DFT results

When a shorted capacitor of wurtzite Al0.67Sc0.33N (0001) between Pt(111) electrodes (8 cation planes thick, ordered alloy with zigzag chains of the rarer cation, fcc Pt strained to fit the film, abrupt single-domain model, with Ru in place of the metal of the electrode's first plane at its top interface, at the top electrode) is calculated with LDA on r²SCAN+rVV10 geometries (remark: the same calculation in r2SCAN+rVV10 missed its lab check; an electrode reconstructed; includes any change in the interface's bonding), the change in the electron barrier on polarization switching (pointing away from the electrode minus toward it) is -0.19 eV.
When atomic site-swapping disorder in MoSi2 (space group I4/mmm) (LRO parameter S = 0.90 (S = 1 ordered, S = 0 random), ferromagnetic starting moments, static lattice, direction-averaged, two-current model with spin channels in parallel) is calculated with r²SCAN + Kubo-Greenwood on PBEsol geometries (remark: not checked against measurements; spin mixing could raise it; the true value may be far higher, owing to localization; the host has few or slow carriers, so it may be off severalfold; this functional tends to overestimate metals' moments; relaxed without spin), the residual resistivity is 478 μΩ cm.
We ran DFT (r2SCAN) on TiO2 (space group P4_2/mnm) (rutile structure, uniaxial tensile stress along [100]) (remark: past the first instability in r2SCAN) and found that its volume change (at 32.5% tensile strain) is 14.4 % and its volume change (at 35% tensile strain) is 16.0 %.
We ran PBEsol ΔSCF on HSE06 geometries on an O atom (bonded to 1 S at 1.59 Å and 2 Al at 1.83 to 2.13 Å; bonded to the added S; 1.7 Å into the amorphous Al2O3 from the interface) at an O vacancy with added S (charge +6; 0.9 Å into the amorphous Al2O3 from the interface) in a stack of amorphous Al2O3 on amorphous InGaZn4O7 (remark: atoms' shifts narrowly missed their lab check; one small model of the interface; includes a wider rearrangement of the stack; an unsure alignment; atoms move off their sites; the passivant doesn't stay bonded at the defect) and found that its core-level O 1s binding-energy shift (relative to the same atom without the defect) is 3.01 eV, its initial-state part of the O 1s shift (relative to the same atom without the defect) is 3.02 eV and its final-state (screening) part of the O 1s shift (relative to the same atom without the defect) is -0.01 eV.